Computed values

compound & symmetry & system & functional & remark & electron work function [eV] \\
\hline
Ir2Ni & Immm & (001) surface, 11.7 Å film & GGA-PBEsol & - & 4.78 \\
AgIn$_{5}$ & - & (010)-cut slab, thickness ~13 Å, Cd replacing the outermost In atoms & HSE & - & 4.01 \\
BaIrO3 & P63mc & (11-20) surface, 11.4 Å film & r2SCAN+D3(BJ) & doubtful & 4.21 \\
NbPt & - & (100)-cut slab, thickness ~9 Å, Ti replacing the outermost Nb atoms & HSE & - & 4.20 \\
D022 VPd$_{3}$ & I4/mmm & (100) facet, 3.8 Å thick film & v2-sregTM & not the ground state & 4.89 \\
trigonal CrMoCN & P3m1 & (11$\bar{2}$0) facet, 7.0 Å thick film & HSE & - & 4.04 \\
rhombohedral CoPt$_{2}$Pd & R$\bar{3}$m & (11$\bar{2}$0) facet, 5.4 Å thick film & r²SCAN & - & 5.06 \\
monoclinic FePdSb$_{4}$ & P2$_{1}$/c & (001) facet, 12.8 Å thick film & GGA-PBEsol & - & 4.18 \\
rhombohedral Hf$_{2}$ZnC & R$\bar{3}$m & (11$\bar{2}$0) facet, 6.5 Å thick film & GGA-PBEsol & - & 3.33 \\
MgRuRhSi & F-43m & (110) surface, 12.6 Å film & HSE & - & 4.31 \\
monoclinic SnTiNb$_{2}$S$_{8}$ & C2 & isolated sheet, 1 layer thick & rVV10 & - & 5.64 \\
LiCaCoH6 & - & (110) film, about 9 Å thick, with Cl for the outermost H & GGA-PBEsol & - & 3.77 \\